Simulation summary

r2SCAN molecular dynamics predicts that one impact of a neutral 6.8 eV Xe atom on bare Pt(111) slab (incident at 45° from the normal, on a line that passes 1.72 Å from Pt at the top and 1.99 Å from Pt at the top, slab at 0 K, depths below the host's highest atom, negative above it) (remark: one trajectory, not a mean) has a projectile–nearest-atom separation at 1.3 fs of 4.45 Å, a projectile–nearest-atom separation at 24 fs of 4.07 Å, a projectile–nearest-atom separation at 44.4 fs of 3.56 Å, a projectile–nearest-atom separation at 64.9 fs of 3.01 Å, a projectile–nearest-atom separation at 85.7 fs of 2.51 Å and a projectile–nearest-atom separation at 108.5 fs of 2.23 Å.
r2SCAN molecular dynamics gives one impact of a neutral 25 eV He atom on bare W(100) (incident along the normal, on a line that passes 0.70 Å from W at the top and 1.57 Å from W 1.5 Å below the top, slab at 0 K, depths below the host's highest atom, negative above it) (remark: one trajectory, not a mean) a projectile–nearest-atom separation at 0.4 fs of 3.49 Å, a projectile–nearest-atom separation at 2.2 fs of 2.86 Å, a projectile–nearest-atom separation at 4.1 fs of 2.24 Å, a projectile–nearest-atom separation at 6 fs of 1.63 Å, a projectile–nearest-atom separation at 8.1 fs of 1.13 Å and a projectile–nearest-atom separation at 8.6 fs of 1.09 Å.